Computed values

r2SCAN meta-GGA gives an In atom (bonded to 6 O; to 5 O without the defect; 3.18 Å from the defect) at interstitial H (charge -1; as a hydroxyl; nearest metals In at 2.7 Å, In at 2.9 Å, Ga at 3.1 Å, Ga at 3.2 Å and In at 3.2 Å) in amorphous indium gallium zinc oxide with an atomic ratio of In:Ga:Zn = 1:2:1 (remark: such values missed their lab check, which had only other elements; a learned potential made the glass; metals trap two of the electrons, and in HSE06 such forms are almost never as stable as charge +1; includes a lasting rearrangement of the glass) a ¹¹⁵In quadrupolar coupling constant C_Q of 201 MHz and an electric-field-gradient (EFG) asymmetry η of 0.66.
HSE06 on r2SCAN geometries gives an In atom (neighbours O at 2.16, 2.18, 2.19, 2.25, 2.29 and 2.46 Å; H at 2.11 Å; nearest metal In at 3.15 Å; 2.11 Å from the defect) at interstitial H (charge -1; as H on metal; nearest metals In at 2.1 Å, In at 2.2 Å, In at 2.4 Å, In at 2.5 Å and In at 3.2 Å) in amorphous In2O3 (remark: such values missed their lab check, which had only other elements; a learned potential made the glass; usually not the lowest form at this charge; includes a lasting rearrangement of the glass) a ¹¹⁵In quadrupolar coupling constant C_Q of 164 MHz and an electric-field-gradient (EFG) asymmetry η of 0.61.
r2SCAN meta-GGA gives an In atom (bonded to 5 O; 1.98 Å from the defect) at an O vacancy holding one H (charge +1; as H on metal; the missing O was bonded to 3 In; nearest metals In at 1.9 Å, In at 2.0 Å, In at 2.1 Å, Zn at 3.5 Å and In at 3.5 Å) in amorphous In-Zn oxide (In:Zn = 5:1) (remark: such values missed their lab check, which had only other elements; a learned potential made the glass; the sign means little, as η is near 1) a ¹¹⁵In quadrupolar coupling constant C_Q of -321 MHz and an electric-field-gradient (EFG) asymmetry η of 0.97.
LAK on r2SCAN geometries gives an In atom (bonded to 6 O at 2.10 to 2.38 Å) in amorphous indium-gallium oxide (1:2 In:Ga) (quenched sample no. 8, free of defects) (remark: such values missed their lab check, which had only other elements; a learned potential made the glass) a ¹¹⁵In quadrupolar coupling constant C_Q of 279 MHz.
HSE06 on r2SCAN geometries predicts that an In atom (bonded to 6 O; 2.83 Å from the defect) at an O vacancy holding two H (charge +2; as one H on metal and a hydroxyl; the missing O was bonded to 2 Ga and 1 Zn; nearest metals Ga at 1.8 Å, Zn at 1.9 Å, Ga at 2.8 Å, Ga at 3.2 Å and In at 3.5 Å) in amorphous indium gallium zinc oxide with an atomic ratio of In:Ga:Zn = 10:1:1 (remark: such values missed their lab check, which had only other elements; a learned potential made the glass) has a ¹¹⁵In quadrupolar coupling constant C_Q of 283 MHz.
r2SCAN meta-GGA predicts that an In atom (bonded to 5 O and 1 H; to 6 O without the defect; 2.06 Å from the defect) at an O vacancy holding one H (charge +1; as H on metal; the missing O was bonded to 2 In and 1 Ga; nearest metals Ga at 1.9 Å, In at 2.1 Å, In at 2.2 Å, In at 3.4 Å and In at 3.6 Å) in amorphous In-Ga oxide (In:Ga = 2:1) (remark: such values missed their lab check, which had only other elements; a learned potential made the glass) has a ¹¹⁵In quadrupolar coupling constant C_Q of -212 MHz and an electric-field-gradient (EFG) asymmetry η of 0.28.
HSE06 on r2SCAN geometries predicts that an In atom (bonded to 6 O; 3.61 Å from the defect) at an O vacancy holding one H (charge -1; as H on metal; the missing O was bonded to 1 In, 1 Ga and 2 Zn; nearest metals In at 1.6 Å, Ga at 1.6 Å, Zn at 2.5 Å, Ga at 2.9 Å and Zn at 2.9 Å) in amorphous indium gallium zinc oxide with an atomic ratio of In:Ga:Zn = 1:1:2 (remark: such values missed their lab check, which had only other elements; a learned potential made the glass; metals trap two of the electrons, and in HSE06 such forms are almost never as stable as charge +1) has a ¹¹⁵In quadrupolar coupling constant C_Q of -165 MHz.
LAK on r2SCAN geometries predicts that an In atom (bonded to 5 O; to 6 O without the defect; 2.62 Å from the defect) at an O vacancy holding one H (charge -1; as H on metal; the missing O was bonded to 3 In and 1 Ga; nearest metals Ga at 1.9 Å, In at 2.4 Å, In at 2.6 Å, In at 2.7 Å and In at 3.1 Å) in amorphous indium-gallium oxide (1:1 In:Ga) (remark: such values missed their lab check, which had only other elements; a learned potential made the glass; it may ionize in a larger cell; metals trap two of the electrons, and in HSE06 such forms are almost never as stable as charge +1; includes a lasting rearrangement of the glass) has a ¹¹⁵In quadrupolar coupling constant C_Q of 217 MHz.
LAK on r2SCAN geometries predicts that an In atom (bonded to 6 O at 2.16 to 2.57 Å) in amorphous In-Ga-Zn oxide (In:Ga:Zn = 5:1:3) (defect-free, quenched sample 6) (remark: such values missed their lab check, which had only other elements; a learned potential made the glass) has a ¹¹⁵In quadrupolar coupling constant C_Q of -142 MHz.
r2SCAN meta-GGA predicts that an In atom (with a share of the trapped electrons; neighbours O at 2.06, 2.10, 2.24 and 2.32 Å; nearest metal In at 2.66 Å; 5.21 Å from the defect) at interstitial H (charge -1; as a hydroxyl; nearest metals In at 2.5 Å, In at 2.5 Å, In at 2.8 Å, In at 3.0 Å and In at 3.3 Å) in amorphous indium-gallium oxide (3:1 In:Ga) (remark: such values missed their lab check, which had only other elements; a learned potential made the glass; it may ionize in a larger cell; metals trap two of the electrons, and in HSE06 such forms are almost never as stable as charge +1; includes a lasting rearrangement of the glass) has a ¹¹⁵In quadrupolar coupling constant C_Q of 190 MHz and an electric-field-gradient (EFG) asymmetry η of 0.50.
LAK on r2SCAN geometries gives an In atom (bonded to 5 O; 3.56 Å from the defect) at an O vacancy holding one H (charge -1; as H on metal; the missing O was bonded to 2 In and 1 Ga; nearest metals Ga at 1.6 Å, In at 1.7 Å, In at 2.4 Å, Zn at 3.3 Å and Zn at 3.7 Å) in amorphous indium gallium zinc oxide with an atomic ratio of In:Ga:Zn = 5:1:6 (remark: such values missed their lab check, which had only other elements; a learned potential made the glass; it may ionize in a larger cell; metals trap two of the electrons, and in HSE06 such forms are almost never as stable as charge +1; the sign means little, as η is near 1) a ¹¹⁵In quadrupolar coupling constant C_Q of -275 MHz.
r2SCAN with semicore states predicts that an In atom (bonded to 6 O at 2.15 to 2.27 Å) in amorphous indium gallium zinc oxide with an atomic ratio of In:Ga:Zn = 2:3:1 (quenched sample no. 5, free of defects) (remark: such values missed their lab check, which had only other elements; a learned potential made the glass) has a ¹¹⁵In quadrupolar coupling constant C_Q of -145 MHz.
LAK on r2SCAN geometries gives an In atom (bonded to 6 O; 3.04 Å from the defect) at interstitial H (charge +1; as a hydroxyl; nearest metals Zn at 2.4 Å, Zn at 2.5 Å, Zn at 2.5 Å, In at 2.6 Å and In at 3.0 Å) in amorphous indium gallium zinc oxide with an atomic ratio of In:Ga:Zn = 2:1:2 (remark: such values missed their lab check, which had only other elements; a learned potential made the glass; includes a lasting rearrangement of the glass) a ¹¹⁵In quadrupolar coupling constant C_Q of 179 MHz.
LAK on r2SCAN geometries gives an In atom (bonded to 5 O; 3.70 Å from the defect) at interstitial H (charge -1; as H on metal; nearest metals In at 1.8 Å, In at 2.0 Å, Zn at 2.9 Å, Zn at 3.1 Å and In at 3.4 Å) in amorphous indium-zinc oxide (2:1 In:Zn) (remark: such values missed their lab check, which had only other elements; a learned potential made the glass; usually not the lowest form at this charge) a ¹¹⁵In quadrupolar coupling constant C_Q of -297 MHz.
r2SCAN with semicore states gives an In atom (bonded to 6 O at 2.11 to 2.59 Å) in amorphous indium gallium zinc oxide with an atomic ratio of In:Ga:Zn = 3:2:1 (quenched sample no. 6, free of defects) (remark: such values missed their lab check, which had only other elements; a learned potential made the glass) a ¹¹⁵In quadrupolar coupling constant C_Q of 190 MHz.
r2SCAN meta-GGA predicts that an In atom (bonded to 5 O; 2.18 Å from the defect) at an O vacancy (charge 0; the missing O was bonded to 2 In and 1 Zn; nearest metals Zn at 1.3 Å, In at 2.1 Å, In at 2.2 Å, Ga at 2.9 Å and Ga at 3.0 Å) in amorphous indium gallium zinc oxide with an atomic ratio of In:Ga:Zn = 2:1:3 (remark: such values missed their lab check, which had only other elements; a learned potential made the glass) has a ¹¹⁵In quadrupolar coupling constant C_Q of -257 MHz and an electric-field-gradient (EFG) asymmetry η of 0.58.
r2SCAN meta-GGA gives an In atom (with a share of the trapped electrons; neighbours O at 2.08, 2.15 and 2.16 Å; nearest metal Zn at 2.74 Å; 1.78 Å from the defect) at an O vacancy with one H 4.2 Å away (charge -1; as H on metal; the missing O was bonded to 1 In and 2 Ga; the metals nearest to the vacant site are Zn at 1.7 Å, In at 1.8 Å, In at 2.3 Å, In at 2.4 Å and Ga at 3.5 Å) in amorphous indium gallium zinc oxide with an atomic ratio of In:Ga:Zn = 4:1:1 (remark: such values missed their lab check, which had only other elements; a learned potential made the glass; metals trap two of the electrons, and in HSE06 such forms are almost never as stable as charge +1) a ¹¹⁵In quadrupolar coupling constant C_Q of -302 MHz and an electric-field-gradient (EFG) asymmetry η of 0.53.
LAK on r2SCAN geometries predicts that an In atom (bonded to 6 O; 3.70 Å from the defect) at interstitial H (charge -1; as H on metal; nearest metals In at 1.8 Å, In at 2.7 Å, Zn at 2.8 Å, Zn at 2.9 Å and Zn at 3.5 Å) in amorphous In-Ga-Zn oxide (In:Ga:Zn = 2:1:1) (remark: such values missed their lab check, which had only other elements; a learned potential made the glass; usually not the lowest form at this charge) has a ¹¹⁵In quadrupolar coupling constant C_Q of -47 MHz.
LAK on r2SCAN geometries gives an In atom (bonded to 5 O; 3.59 Å from the defect) at an O vacancy holding one H (charge -1; as H on metal; the missing O was bonded to 2 In and 2 Zn; nearest metals Zn at 1.7 Å, In at 1.9 Å, Zn at 2.2 Å, In at 2.4 Å and Zn at 3.3 Å) in amorphous indium gallium zinc oxide with an atomic ratio of In:Ga:Zn = 3:1:1 (remark: such values missed their lab check, which had only other elements; a learned potential made the glass; it may ionize in a larger cell; metals trap two of the electrons, and in HSE06 such forms are almost never as stable as charge +1) a ¹¹⁵In quadrupolar coupling constant C_Q of 138 MHz.